compound & symmetry & system & method & remark & result \\
\hline
β-Si3N4 & - & Se_N, charge +2, spin 1/2, on the N site with 3 Si at a mean 1.73 Å, about C3h symmetry, nucleus: Si with 3 N at 1.68 to 1.69 Å and 1 Se at 2.25 Å, 2.25 Å from the atom with the most spin, mean of 3 alike & r2SCAN on HSE06 geometries & - & spin-up minus spin-down electron count in the atom's Voronoi cell 0.000 electrons \\
m-HfO2 & - & Ba_Hf-S_O complex, charge +1, spin 1/2, on the O site with 3 Hf at a mean 2.08 Å, about C1 symmetry, nucleus: Ba with 7 O at 2.34 to 3.36 Å and 1 S at 2.84 Å, part of the defect, 2.84 Å from the atom with the most spin & DD-PBE0 on HSE06 geometries & this charge is never the stable one & spin-up minus spin-down electron count in the atom's Voronoi cell 0.025 electrons \\
ZB GaAs & - & Si_Ga-V_As complex, charge +1, spin 1/2, about Cs symmetry, nucleus: Si with 3 As at 2.39 Å, part of the defect and with the most spin & PBEsol on HSE06 geometries & this charge is never the stable one & spin-up minus spin-down electron count in the atom's Voronoi cell 0.351 electrons \\
3C-SiC & - & Rh_Si, 3C polytype, charge 0, spin 1/2, about C3v symmetry, nucleus: Si with 4 C at 1.86 to 1.89 Å, 3.12 Å from the atom with the most spin, mean of 3 alike & r2SCAN on HSE06 geometries & - & spin-up minus spin-down electron count in the atom's Voronoi cell 0.021 electrons \\
anatase TiO2 & I41/amd & N on O's site next to N on O's site, charge +1, spin 1/2, about Cs symmetry, nucleus: Ti with 4 O at 1.88 to 1.93 Å and 2 N at 1.93 to 2.09 Å, 2.09 Å from the atom with the most spin & r2SCAN on HSE06 geometries & this charge is never the stable one & spin-up minus spin-down electron count in the atom's Voronoi cell 0.035 electrons \\
monoclinic ZrO2 & No. 14 & Nb_Zr-Sr_Zr complex, charge -2, spin 1/2, about C1 symmetry, nucleus: Nb with 7 O at 1.94 to 2.29 Å, part of the defect and with the most spin & PBEsol on HSE06 geometries & - & spin-up minus spin-down electron count in the atom's Voronoi cell 0.625 electrons \\
HfZrO4 & Pc & F on O's site next to F on O's site, polar orthorhombic phase, Hf and Zr in alternate (001) planes, charge -1, spin 1/2, on the O site with 1 Hf and 2 Zr at a mean 2.11 Å and the O site with 1 Hf and 2 Zr at a mean 2.11 Å, about C1 symmetry, nucleus: Hf with 7 O at 2.04 to 2.26 Å, 5.79 Å from the atom with the most spin & HSE06 hybrid DFT & this charge is never the stable one & spin-up minus spin-down electron count in the atom's Voronoi cell 0.006 electrons; atomic d spin population ρd (PAW sphere) 0.005 electrons \\
zinc-blende Si0.5Ge0.5 & - & Ta_Si, an ordered alloy, charge 0, spin 1/2, about D2d symmetry, nucleus: Ge with 4 Si at 2.40 Å, 8.21 Å from the atom with the most spin, mean of 8 alike & HSE06 hybrid DFT & - & spin-up minus spin-down electron count in the atom's Voronoi cell 0.001 electrons \\
HfSiO4 & No. 141 & Si_Hf-Y_Hf complex, charge 0, spin 1/2, about Cs symmetry, nucleus: Y with 8 O at 2.20 to 2.50 Å, part of the defect, 2.5 Å from the atom with the most spin & DD-PBE0 on HSE06 geometries & a lower, rearranged state exists & spin-up minus spin-down electron count in the atom's Voronoi cell -0.004 electrons \\
diamond cubic Si & - & In_Si-Se_Si complex, charge 0, spin 1/2, about C3v symmetry, nucleus: Si with 4 Si at 2.35 to 2.36 Å, 5.82 Å from the atom with the most spin, mean of 3 alike & r2SCAN on HSE06 geometries & probably depends on the cell's size & spin-up minus spin-down electron count in the atom's Voronoi cell 0.005 electrons \\
hexagonal La2O3 & - & Ni_La, charge -1, spin 1, about C3v symmetry, nucleus: La with 7 O at 2.37 to 2.86 Å, 3.94 Å from the atom with the most spin, mean of 6 alike & PBEsol on HSE06 geometries & - & spin-up minus spin-down electron count in the atom's Voronoi cell 0.003 electrons \\
cubic diamond (C) & - & Be_C-H_i complex, charge 0, spin 1/2, about Cs symmetry, nucleus: C with 1 H at 1.10 Å, 3 C at 1.52 to 1.54 Å and 1 Be at 1.87 Å, 2.75 Å from the atom with the most spin & r2SCAN on HSE06 geometries & probably depends on the cell's size & spin-up minus spin-down electron count in the atom's Voronoi cell 0.029 electrons \\
bixbyite Y2O3 & - & Co_Y, charge -2, spin 1, on the Y site with 6 O at a mean 2.28 Å, about C1 symmetry, nucleus: Y with 6 O at 2.23 to 2.34 Å, 3.28 Å from the atom with the most spin & DD-PBE0 on HSE06 geometries & - & spin-up minus spin-down electron count in the atom's Voronoi cell -0.038 electrons \\
monoclinic Ga2O3 & - & Sn_Ga-O_i complex, charge 0, spin 1/2, on the Ga site with 6 O at a mean 2.00 Å, about C1 symmetry, nucleus: Sn with 7 O at 2.04 to 2.20 Å, part of the defect, 2.2 Å from the atom with the most spin & HSE06 hybrid DFT & this charge is never the stable one & spin-up minus spin-down electron count in the atom's Voronoi cell -0.009 electrons; integrated s spin density inside the atomic PAW sphere -0.008 electrons; site-projected net spin of p character (PAW sphere) -0.008 electrons; atomic d spin population ρd (PAW sphere) 0.001 electrons; Nf↑ − Nf↓ in the atom's PAW sphere 0.002 electrons \\
low quartz (SiO2) & - & S_O-O_i complex, charge -1, spin 1/2, about C1 symmetry, nucleus: Si with 4 O at 1.64 to 1.77 Å and 1 S at 2.09 Å, 2.09 Å from the atom with the most spin & HSE06 hybrid DFT & this charge is never the stable one & spin-up minus spin-down electron count in the atom's Voronoi cell -0.005 electrons; integrated s spin density inside the atomic PAW sphere -0.002 electrons; site-projected net spin of p character (PAW sphere) -0.003 electrons; atomic d spin population ρd (PAW sphere) -0.001 electrons \\
rutile SnO2 & No. 136 & F_O-Zn_Sn complex, charge 0, spin 1/2, about Cs symmetry, nucleus: Sn with 6 O at 1.99 to 2.16 Å, 2.16 Å from the atom with the most spin & PBEsol on HSE06 geometries & - & spin-up minus spin-down electron count in the atom's Voronoi cell -0.006 electrons \\
diamond-cubic Ge & - & Ga_Ge-V_Ge complex, at the measured lattice, charge -2, spin 1/2, about Cs symmetry, nucleus: Ge with 4 Ge at 2.45 Å, 4.29 Å from the atom with the most spin, mean of 2 alike & HSE06 hybrid DFT & probably depends on the cell's size; sensitive to the k-mesh & spin-up minus spin-down electron count in the atom's Voronoi cell 0.018 electrons; integrated s spin density inside the atomic PAW sphere 0.001 electrons; site-projected net spin of p character (PAW sphere) 0.010 electrons \\